Calculated properties

Formula  Case  Method  Remark  Energy relative to AbA BaaB stacking [meV per unit cell]  Interlayer spacing between the facing atomic planes [Å]  Electrostatic potential step (vacuum above minus below) [mV]
antiparallel bilayer of GaS on H-MoTe2 midway between AbA BaaB and AbA CbbC stacking  stacking sequence read from the bottom up, capital letters denote anions, lattice-matched by strain  LDA  not checked against measurements  24.70  3.365  3.4
bilayer of GaSe-type Ga2SSe (Se-Ga-Ga-S from the bottom) on H-MoTe2 midway between AbA BaaB and AbA CbbC stacking  stacking sequence read from the bottom up, capital letters denote anions, lattice-matched by strain  LDA  not checked against measurements  27.57  3.399  -177.8